First-principles data

crystal	system	theory	result
the second transition state in the aqueous cleavage of the Si-N bond of Si(NHSiH3)(OSiH3)(OH)-NHSiH3 (a cluster model of silicon oxynitride) by HF2⁻	3 further explicit waters, etchant at 1 mol/L, associative path; at this point: 2 H transfers	B3LYP-D4/C-PCM	Si–N distance to the leaving group 1.733 angstrom; imaginary frequency (absolute value) 605 cm-1
third intermediate in the aqueous cleavage of the Si-N bond of SiF3-NHSiH3 (a cluster model of silicon nitride) by H3PO4	3 further explicit waters, etchant at 1 mol/L, associative path; at this point: adduct	B3LYP-D4/C-PCM	Si–N distance to the leaving group 1.935 angstrom
fourth intermediate in the aqueous cleavage of the Si-N bond of Si(NH2)3-N(SiH3)2 (a cluster model of silicon nitride) by HF with HCl	3 further explicit waters, etchant at 1 mol/L, its parts already together, associative path; at this point: adduct	B3LYP-D4/C-PCM	Si–N distance to the leaving group 1.812 angstrom
fourth transition state in the aqueous cleavage of the Si-N bond of Si(NH2)3-NH2 (a cluster model of silicon nitride) by HF with H3O⁺	3 further explicit waters, etchant at 1 mol/L, its parts already together, associative path; at this point: Si-F forms	B3LYP-D4/C-PCM	Si–N distance to the leaving group 1.714 angstrom; imaginary frequency (absolute value) 143 cm-1; bond-forming Si–F distance 2.462 angstrom; ∠(incoming group···central atom–leaving group) 175 degrees
the fourth intermediate in the aqueous cleavage of the Si-N bond of Si(OSiH3)(NH2)2-NHSiH3 (a cluster model of silicon oxynitride) by acid hydrolysis with H3O⁺	3 further explicit waters, etchant at 1 mol/L, associative path; at this point: adduct	B3LYP-D4/C-PCM	Si–N distance to the leaving group 1.769 angstrom
gaseous Si(NH2)(NMe2)3	-	PBE0-D3(BJ)	Si-N bond length (central atom to ligand) 1.719 angstrom; intrinsic atomic orbital charge on the central Si 1.51 e; Bader charge of the central Si atom 3.16 e
gas-phase reaction Si(CH3)3(OCH3) + Si(NH2)4 → Si(CH3)3(NHSi(NH2)3) + CH3OH	second reactant: a molecular model of an amino group; surface modeled: silicon nitride	ωB97X-D3(BJ)	length of the newly formed Si–N bond in the first product 1.74 angstrom; Si–N Mayer bond order in the first product (new bond) 1.07; Hirshfeld charge of the reaction-site Si atom in the first product 0.42 e; H-O bond length in the second product (bond formed by the reaction) 0.96 angstrom; Mayer bond order of the new H-O bond in the second product 0.98
third transition state in the aqueous cleavage of the Si-N bond of Si(OH)3-NH2 (a cluster model of silicon nitride) by water	4 further explicit waters, in pure water, associative path; at this point: Si-N breaks	B3LYP-D4/C-PCM	Si–N distance to the leaving group 2.693 angstrom; imaginary frequency (absolute value) 47 cm-1
TS2 for cleavage of the Si–N bond of Si(NH₂)(OH)₂–N(SiH₃)₂ (silicon nitride cluster model) by aqueous HF	3 further explicit waters, etchant at 1 mol/L, associative path; at this point: H transfer	B3LYP-D4/C-PCM	Si–N distance to the leaving group 1.949 angstrom; imaginary frequency (absolute value) 434 cm-1
gas-phase reaction Si(CH3)2(N(CH3)2)2 + Si(OH)2(OSiH3)2 → Si(CH3)2(N(CH3)2)(OSi(OH)(OSiH3)2) + HN(CH3)2	second reactant: a molecular model of a geminal silanol; surface modeled: silica	ωB97X-D3(BJ)	bond length r(Si–N) (reactant 1, reacting bond) 1.73 angstrom; Mayer bond order of the reacting Si-N bond in the first reactant 1.09; net charge on the Si atom in reactant 1 by Hirshfeld partitioning 0.43 e; d(H–O) of the reacting bond in the second reactant 0.96 angstrom; Mayer bond index for the H-O bond that reacts in the second reactant 0.93
fourth transition state in the aqueous cleavage of the Si-N bond of Si(NHSiH3)2F-NHSiH3 (a cluster model of silicon nitride) by water (helped by H3PO4)	3 further explicit waters, etchant at 1 mol/L, associative path; at this point: Si-O forms	B3LYP-D4/C-PCM	Si–N distance to the leaving group 1.886 angstrom; imaginary frequency (absolute value) 45 cm-1; bond-forming Si–O distance 3.136 angstrom; ∠(incoming group···central atom–leaving group) 72 degrees
fourth transition state in the aqueous cleavage of the Si-N bond of Si(NH2)F2-N(SiH3)2 (a cluster model of silicon nitride) by HF2⁻	3 further explicit waters, etchant at 1 mol/L, associative path; at this point: H transfer	B3LYP-D4/C-PCM	Si–N distance to the leaving group 1.831 angstrom; imaginary frequency (absolute value) 459 cm-1
seventh intermediate in the aqueous cleavage of the Si-N bond of Si(NH2)2(OH)-N(SiH3)2 (a cluster model of silicon nitride) by water (helped by H3PO4)	3 further explicit waters, etchant at 1 mol/L, associative path; at this point: adduct	B3LYP-D4/C-PCM	Si–N distance to the leaving group 1.894 angstrom
the first transition state in the aqueous cleavage of the Si-N bond of SiF3-NH2 (a cluster model of silicon nitride) by acid hydrolysis with H3O⁺	3 further explicit waters, etchant at 1 mol/L, associative path; at this point: Si-O forms and H transfer	B3LYP-D4/C-PCM	Si–N distance to the leaving group 1.673 angstrom; imaginary frequency (absolute value) 124 cm-1; bond-forming Si–O distance 2.201 angstrom; ∠(incoming group···central atom–leaving group) 83 degrees
water-solvated Si(SiH₃)(NH₂)₂-NHSiH₃	prior to attack on the bond marked by the dash	B3LYP-D4/C-PCM	Si–N distance to the leaving group 1.729 angstrom
the gas-phase ligand exchange SiBr4 + SiH3N(CH3)2 → SiBr3N(CH3)2 + SiH3Br	-	ωB97X-D3(BJ)	length of the newly formed Si–N bond in the first product 1.69 angstrom; Si–N Mayer bond order in the first product (new bond) 1.29; Hirshfeld charge q(Si) in the first product 0.32 e; Si-Br bond length in the second product (bond formed by the reaction) 2.21 angstrom; Mayer bond order of the new Si-Br bond in the second product 1.13; q_Hirshfeld(Si) in product 2 0.31 e